DFT results

| crystal | system | theory | remark | result |
|---|---|---|---|---|
| substitutional aluminum on an zirconium site in a-Zr41Si11N48 | averaged over sites | PBEsol on r2SCAN geometries | not checked against measurements; a learned potential made the glass; sites were chosen for an easy hop of the host's atom | attractive interaction energy with a neighbouring Zr vacancy (negative if repulsive) -0.34 eV; migration barrier into a neighboring Zr vacancy 1.18 eV; ΔE_a vs Zr self-diffusion, vacancy hop (barrier difference − binding) -0.52 eV |
| substitutional antimony on an zirconium site in a-Zr61Ni39 | averaged over sites | r2SCAN meta-GGA | not checked against measurements; a learned potential made the glass; only 1 site gave a value; sites were chosen for an easy hop of the host's atom | attractive interaction energy with a neighbouring Zr vacancy (negative if repulsive) 0.34 eV; migration barrier into a neighboring Zr vacancy 0.60 eV |
| substitutional silver on an zirconium site in a-Cu50Zr50 | averaged over sites | r2SCAN meta-GGA | not checked against measurements; a learned potential made the glass; only 1 site gave a value; sites were chosen for an easy hop of the host's atom | attractive interaction energy with a neighbouring Zr vacancy (negative if repulsive) -0.05 eV; migration barrier into a neighboring Zr vacancy 0.61 eV |
| Al on Zr's site in amorphous Ru50Zr50 | mean over sites | PBEsol on r2SCAN geometries | not checked against measurements; a learned potential made the glass; only 1 site gave a value; sites were chosen for an easy hop of the host's atom | attractive interaction energy with a neighbouring Zr vacancy (negative if repulsive) 0.04 eV; migration barrier into a neighboring Zr vacancy 0.32 eV |
| substitutional aluminum on an zirconium site in a-Ni50Zr50 | averaged over sites | RPBE on r2SCAN geometries | not checked against measurements; a learned potential made the glass; some hops differ from the host atom's; only 2 sites gave a value; sites were chosen for an easy hop of the host's atom | attractive interaction energy with a neighbouring Zr vacancy (negative if repulsive) -0.07 eV |
| substitutional ruthenium on an zirconium site in a-ZrB2 | averaged over sites | RPBE on r2SCAN geometries | not checked against measurements; a learned potential made the glass; sites were chosen for an easy hop of the host's atom | attractive interaction energy with a neighbouring Zr vacancy (negative if repulsive) 0.08 eV; migration barrier into a neighboring Zr vacancy 1.70 eV; ΔE_a vs Zr self-diffusion, vacancy hop (barrier difference − binding) 0.30 eV |
| Ir on Zr's site in amorphous Ni50Zr50 | mean over sites | RPBE on r2SCAN geometries | not checked against measurements; a learned potential made the glass; some hops differ from the host atom's; only 1 site gave a value; sites were chosen for an easy hop of the host's atom | attractive interaction energy with a neighbouring Zr vacancy (negative if repulsive) -0.19 eV |